Simulation summary

compound & symmetry & system & theory & remark & surface energy [J/m2] \\
\hline
monoclinic MgPd2Ag6 & #12 & (001) slab, 12.0 Å film & BLYP & doubtful: it includes the strain energy of another functional's geometry & 0.60 \\
orthorhombic YMn4Si2 & #65 & (110) slab, 14.7 Å film & r2SCAN-L & doubtful: it includes the strain energy of another functional's geometry & 2.45 \\
trigonal RuCo3 & #164 & (10-10) slab, 11.1 Å film & r2SCAN meta-GGA & - & 2.15 \\
monoclinic YPt2In & #11 & (010) slab, 10.9 Å film & r2SCAN+SOC & doubtful: it includes the strain energy of another functional's geometry & 1.46 \\
Ti3WRu2 & P4/mmm & (110) surface, 4.3 Å film & DFT (PBEsol) & - & 2.64 \\
tetragonal Pt2Cu & #139 & (001) slab, 11.2 Å film & HSE06 hybrid DFT & doubtful: it includes the strain energy of another functional's geometry & 1.95 \\
orthorhombic Au3In2Sb & #63 & (010) slab, 3.7 Å film & PET-OMat-S (machine-learned potential) & - & 0.39 \\
rhombohedral PtAgCu2 & #166 & (11-20) slab, 6.8 Å film & BEEF-vdW & doubtful: it includes the strain energy of another functional's geometry & 1.35 \\
rhombohedral La2BiTe & #166 & (11-20) slab, 4.6 Å film & HSE06 hybrid DFT & doubtful: it includes the strain energy of another functional's geometry & 0.75 \\
Cs3IrF6 & C2/m & (010) surface, 6.4 Å film & r2SCAN meta-GGA & - & 0.24 \\
Mn3Zn2Ga2 & C2/m & (100) surface, 13.4 Å film & DFT-LDA & doubtful: it includes the strain energy of another functional's geometry & 1.64 \\
hexagonal Ca3WN3 & #176 & (0001) slab, 7.5 Å film & DFT-LDA & doubtful: it includes the strain energy of another functional's geometry & 0.91 \\
tetragonal TiCo8 & #139 & (100) slab, 11.2 Å film & DFT (PBEsol) & - & 3.06 \\
cubic caesium borohydride & #216 & (001) slab, 3.6 Å film & r2SCAN meta-GGA & - & 0.11 \\
rhombohedral ScCu4P2 & #166 & (11-20) slab, 7.8 Å film & HSE06 hybrid DFT & doubtful: it includes the strain energy of another functional's geometry & 1.11 \\
monoclinic Sc3PTe & #11 & (010) slab, 5.8 Å film & HSE06 hybrid DFT & doubtful: it includes the strain energy of another functional's geometry & 1.29 \\
orthorhombic ScGaAl & #62 & (001) slab, 7.9 Å film & r2SCAN meta-GGA & - & 1.39 \\
tetragonal Rh5Pt3 & #123 & (110) slab, 3.8 Å film & r2SCAN meta-GGA & - & 2.41 \\
tetragonal In4GaNAs4 & #82 & (100) slab, 18.2 Å film & r2SCAN+D4 & - & 1.06 \\
tetragonal silver(II) fluoride & #140 & (101) slab, 8.6 Å film & DFT (PBEsol) & - & 0.32 \\
LaPtGa2 & Cmcm & (100) surface, 8.7 Å film & HSE06 hybrid DFT & doubtful: it includes the strain energy of another functional's geometry & 1.22 \\
rhombohedral La2CoNiO6 & #148 & (11-20) slab, 10.9 Å film & HSE06 hybrid DFT & doubtful: it includes the strain energy of another functional's geometry & 1.16 \\
tetragonal CaNbRh2 & #123 & (110) slab, 6.7 Å film & r2SCAN meta-GGA & - & 1.42 \\
Ti3RhZn2 & P4mm & (110) surface, 6.6 Å film & SevenNet-0 (machine-learned potential) & - & 1.38 \\